Computed values

At the DFT (r2SCAN) level, Ru2FeSi (space group Fm-3m) shows a shear modulus of elasticity of 137 GPa, an elastic modulus of 352 GPa, a Poisson ratio of 0.28, a mass density of 9.38 g/cm^3, a bulk modulus under hydrostatic loading of 270 GPa and a universal anisotropy factor AU of 0.01.

According to r²SCAN+rVV10, K6RbO2 (space group Ibam) has a rubidium electric field gradient (Vzz) of 0.69 ×10²¹ V/m², a (Vxx − Vyy)/Vzz at the Rb site of 0.43, a Rb NQCC (absolute value) of 2.24 MHz, a highest NQR transition frequency for Rb of 1.15 MHz, an oxygen electric field gradient (Vzz) of -3.42 ×10²¹ V/m² and a (Vxx − Vyy)/Vzz at the O site of 0.17.

At the r²SCAN+rVV10 level, 121Sb Mössbauer spectroscopy of ScTl2SbTe4 (space group P2/m) shows an isomer shift (IS) at the Sb site relative to InSb of -6.52 mm/s, a quadrupole coupling eQV_zz at the Sb site of -1.23 mm/s, an antimony electric field gradient (Vzz) of 2.79 ×10²¹ V/m² and a (Vxx − Vyy)/Vzz at the Sb site of 0.69.

According to DFT (r2SCAN), MoV3Zr2 (space group R-3m) has an elastic constant C11 of 192 GPa, an elastic constant C12 of 111 GPa, an elastic constant C13 of 113 GPa, an elastic constant C33 of 204 GPa, an elastic constant C44 of 27.8 GPa and an elastic constant C14 of 2.2 GPa.

At the r²SCAN+rVV10 level, SnTe (space group Pm-3m) shows an ωp of 6.80 eV, a root-mean-square Fermi velocity of 8.42 ×10⁵ m/s and an electrical resistivity times electron MFP of 9.85 ×10⁻¹⁶ Ω m².

According to DFT (r2SCAN), Ni3LaSi2 (space group P6_3/mmc) has a La-5d N(EF) per eV per La atom of 0.87, a La-4f N(EF) per eV per La atom of 0.079, a Ni-3d N(EF) per eV per Ni atom of 0.55 and a Si-3p N(EF) per eV per Si atom of 0.33.

According to hybrid DFT (HSE06), C4H3N5 (space group P2_1/c) has a calculated energy band gap of 4.46 eV.

At the r²SCAN+rVV10 level, ScPdBiSe3 (space group P2_1/m) shows a valence-band density-of-states effective mass of 1.6 m_0, a 300 K effective density of valence-band states NV of 4.9e+19 cm^-3 and an energy separation ΔE to the next valence band of 0.02 eV.

According to r²SCAN+rVV10 shifted to the HSE06 gap, Cd3HgSe4 (space group Pmn2_1) has a long-wavelength index of refraction of 2.63, a high-frequency relative permittivity of 6.90, a n(589 nm) of 2.73, a Δn(λ → ∞) of 0.005, a Δn at 589 nm of 0.023 and an absorption threshold for vertical transitions at α = 1 μm⁻¹ of 1.18 eV.

At the DFT (r2SCAN) level, Zr3InS6 (space group P2_1/m) shows an enthalpy of formation of -1.54 eV/atom.

At the DFT (r2SCAN) level, WNb3Ta2 (space group Cmmm) shows a Ta 5d orbital occupancy per atom of 3.9, a centre of gravity of the occupied Ta 5d states with respect to the Fermi energy of -1.67 eV, a Nb 4d orbital occupancy per atom of 4.3, a centre of gravity of the occupied Nb 4d states with respect to the Fermi energy of -1.84 eV, a W 5d orbital occupancy per atom of 4.9 and a centre of gravity of the occupied W 5d states with respect to the Fermi energy of -1.93 eV.

According to r²SCAN+U+rVV10, MoO(HSO4)(SO4) (space group P21/c) has an average Bader volume of Mo of 10.0 Å³, an average Bader volume of H of 1.2 Å³, an average Bader volume of S of 3.4 Å³ and an average Bader volume of O of 15.1 Å³.

At the DFT (r2SCAN) level, TiZrMnSe4 (space group Cm) shows a mean atomic volume of 21.7 Å^3/atom.

According to DFT (r2SCAN), Ag4Y5La (space group P4/mmm) has a K0 of 55 GPa.

According to DFT (r2SCAN), Ga2PdLi (space group Fm-3m) has a shear modulus of elasticity of 33.4 GPa, an elastic modulus of 90.3 GPa, a Poisson ratio of 0.35, a mass density of 7.37 g/cm^3, a bulk modulus under hydrostatic loading of 101 GPa and a universal anisotropy factor AU of 6.3.

According to DFT (r2SCAN), Rh4Ni3Si (space group I4/mmm) has a bandwidth of hyperbolic dispersion of 0.00 eV and an avg. Im ε_inter for λ from 800 to 2500 nm of 66.

At the DFT (r2SCAN) level, InAg2PdBa (space group Imm2) shows an enthalpy of formation of -0.36 eV/atom.

According to DFT (r2SCAN), FeNiRh2 (space group I-4m2) has an enthalpy of formation of -0.07 eV/atom.

According to DFT (r2SCAN), Au2AgPtBa6 (space group R3) has a Ba 5p orbital occupancy per atom of 6.0, a centre of gravity of the occupied Ba 5p states with respect to the Fermi energy of -14.39 eV, a Pt 5d orbital occupancy per atom of 9.5, a centre of gravity of the occupied Pt 5d states with respect to the Fermi energy of -2.98 eV, an Ag 4d orbital occupancy per atom of 9.9 and a centre of gravity of the occupied Ag 4d states with respect to the Fermi energy of -5.01 eV.

According to DFT (r2SCAN), NaPTeO5 (space group P-1) has a hole mass mh at 2° off the b-axis of 0.93 m_0, a hole effective mass at 22° from the normal to the bc plane of 3.3 m_0 and an effective mass of holes at an angle of 8° to [10−1] of 5.7 m_0.

At the DFT (r2SCAN) level, Ni19Si12 (space group C2) shows a mean atomic volume of 11.4 Å^3/atom.

At the r²SCAN shifted to the HSE06 gap level, monoclinic HfF4 shows a long-wavelength index of refraction of 1.58, a high-frequency relative permittivity of 2.49, a n(589 nm) of 1.59, a Δn(λ → ∞) of 0.041, a Δn at 589 nm of 0.043 and an Abbe number Vd of 91. Measurements on it find a size of the birefringence of 0.04 (at 589 nm).

According to DFT (r2SCAN), Ta3InO9 (space group P2_1/m) has a mh* (∥ b) of 1.6 m_0, a m* of holes at 31° from the c-axis of 2.0 m_0 and a hole effective mass at 31° from the normal to the bc plane of 12 m_0.

At the DFT (r2SCAN) level, Ti4NSe5 (space group C2/m) shows an ωp of 2.28 eV, a root-mean-square Fermi velocity of 2.84 ×10⁵ m/s, an electrical resistivity times electron MFP of 28.9 ×10⁻¹⁶ Ω m², an ωp,min of 0.94 eV, a maximum Drude plasma frequency of 3.49 eV and a figure of merit ρλ along the optimal transport axis of 13.1 ×10⁻¹⁶ Ω m².

According to r²SCAN+rVV10, TiCaSe3 (space group P6_3/mmc) has an avg. Im ε_inter for λ from 800 to 2500 nm of 10.

According to r²SCAN+rVV10 shifted to the HSE06 gap, SnBa2SbP (space group P2_1/m) has a long-wavelength index of refraction of 3.31, a high-frequency relative permittivity of 10.9, a n(589 nm) of 3.86, a Δn(λ → ∞) of 0.632, a Δn at 589 nm of 0.630 and an absorption threshold for vertical transitions at α = 1 μm⁻¹ of 0.86 eV.

At the DFT (r2SCAN) level, Yb4Ni2C5 (space group Pmm2) shows a DOS at the Fermi level of 1.57 per eV per atom.

According to r²SCAN+U+rVV10, CoZnI4 (space group I4_1/a) has a zinc electric field gradient (Vzz) of -0.098 ×10²¹ V/m², a (Vxx − Vyy)/Vzz at the Zn site of 0.04, a Zn NQCC (absolute value) of 0.290 MHz, a highest NQR transition frequency for Zn of 0.087 MHz, a cobalt electric field gradient (Vzz) of -0.31 ×10²¹ V/m² and a (Vxx − Vyy)/Vzz at the Co site of 0.03.

According to r²SCAN+U, K2GaPuBr6 (space group P21/c) has an opposite-spin valence band edge below the VBM of 0.35 eV and an opposite-spin conduction band edge above the CBM of 1.67 eV.

According to DFT (r2SCAN), InAu5Ag6 (space group Immm) has an enthalpy of formation of -0.09 eV/atom.

At the DFT (r2SCAN) level, Fe2VNbSb2 (space group Pm) shows a Nb 4d orbital occupancy per atom of 4.3, a centre of gravity of the occupied Nb 4d states with respect to the Fermi energy of -2.58 eV, a V 3d orbital occupancy per atom of 3.9, a centre of gravity of the occupied V 3d states with respect to the Fermi energy of -1.96 eV, a Fe 3d orbital occupancy per atom of 7.1 and a centre of gravity of the occupied Fe 3d states with respect to the Fermi energy of -1.82 eV.

According to DFT (r2SCAN), Sc4BiSbN (space group Cmcm) has an elastic constant C44 of 25.7 GPa, an elastic constant C55 of 60.9 GPa and an elastic constant C66 of 25.6 GPa.